DFT results

According to r2SCAN, with independent particles, L10 MnPt has an imaginary part of the film's refractive index at 193 nm of 1.86, a 193 nm refractive index (RI) of the film of 1.43 and a thickness giving an optical density (OD) of 3 at a wavelength of 193 nm of 59 nm.